Computed values

trigonal Zn4CdS5 (P3m1) (-1% (0001) biaxial strain) was studied in SevenNet-l3i5+D3(BJ) (machine-learned potential), where its strain energy per atom equals 1.629 meV atom⁻¹ and its mean biaxial stress (tension positive) equals -1.285 GPa.
Within PBE, wurtzite BP is found to have an electron band mass of 0.35 mₑ. In the lab, BP (zincblende, F-43m) shows an electron mass of 0.67 m_e (300 K).
Within PBE+D3(BJ), tetragonal ZnSnO2 (P4mm) (at p = 6 GPa) is found to have a lattice constant a of 3.834 angstrom, a lattice constant c of 3.887 angstrom, a crystal density of 6.281 g/cm3, an average distance from each atom to its closest neighbor of 2.058 angstrom, a shortest O–neighbor distance in the first coordination shell of 2.006 angstrom and a maximum distance from O to its first-shell neighbors of 2.213 angstrom.
tetragonal InZnLu6C2 (P4/mmm) was studied in PBEsol, where its lattice constant a equals 4.699 angstrom, its lattice constant c equals 9.424 angstrom, its crystal density equals 10.01 g/cm3 and its average distance from each atom to its closest neighbor equals 2.545 angstrom.